MgCd2Te3 (No. 156) | LDA | computed band gap: 0.86 eV
GaAl2As3 (No. 119) | LDA | computed band gap: 1.13 eV